DFT results

Calculations on a (001) slab of zinc tungstate (t ≈ 7 Å, outermost O atoms replaced with Se) with DFT (PBEsol) yield an average nearest-neighbor distance ⟨d$_{NN}$⟩ of 1.999 angstrom, a distance between the outermost atomic planes of 8.121 angstrom and a nearest-neighbour distance from a substitution site to the rest of the slab of 2.428 angstrom.

With DFT (PBEsol), we obtain for a (001)-oriented MnP-type molybdenum monoarsenide surface (film thickness 6.4 Å) an average nearest-neighbor distance ⟨d$_{NN}$⟩ of 2.540 angstrom, a slab thickness d between the centres of the outermost atoms of 5.988 angstrom and a shortest interatomic distance of 2.519 angstrom.

Calculations on the (110) surface of LiI (Fm-3m) (6.4 Å film) with DFT (PBE) yield an average nearest-neighbor distance ⟨d$_{NN}$⟩ of 2.910 angstrom, a slab thickness d between the centres of the outermost atoms of 4.279 angstrom and a shortest interatomic distance of 2.806 angstrom.

Calculations on a (11-20)-oriented SnPdNiAu surface (P3m1, No. 156) (film thickness 4.0 Å) with DFT (PBEsol) yield an average nearest-neighbor distance ⟨d$_{NN}$⟩ of 2.511 angstrom, a slab thickness d between the centres of the outermost atoms of 2.481 angstrom and a shortest interatomic distance of 2.494 angstrom.